Simulation summary

GGA-PBE run on ferroelectric LiTaO3 (R3c, rhombohedral), neutral interstitial hydrogen (H_i), 40-atom supercell, elemental reference states (remark: doubtful: it includes the strain energy of another functional's geometry) finished: defect formation enthalpy ΔHf = 1.52 eV
DFT-LDA run on TaNbC2 (P-6m2), (11-20) surface, 3.7 Å film finished: surface energy per unit area = 2.53 J/m2
PBE+D3(BJ) run on PtS2 (P-3m1, trigonal), two-dimensional structure, thickness of 4 layers finished: average nearest-neighbor distance = 2.394 angstrom, z_max − z_min of the atomic positions = 16.61 angstrom, mean layer spacing = 4.719 angstrom
GGA-PBEsol run on WTeMo2O12 (P4, tetragonal) (remark: doubtful) finished: electron band mass = 0.22 m₀